Simulation summary

Formula; Case; Functional; Average aluminum–oxygen bond length [Å]; Average aluminum–carbon bond length [Å]; Shortest F···F contact between neighboring molecules [Å]; Closest approach of fluorine and hydrogen atoms in different molecules [Å]; Closest approach of carbon and hydrogen atoms in different molecules [Å]; Closest approach of aluminum and fluorine atoms in different molecules [Å]
solid Al(hfac)(Me)2; molecular crystal, space group I41/a, 8 formula units per primitive cell, hypothetical packing copied from the In analogue, an ordered model of a disordered crystal; rev-vdW-DF2; 1.898; 1.953; 2.72; 2.56; 2.92; 3.55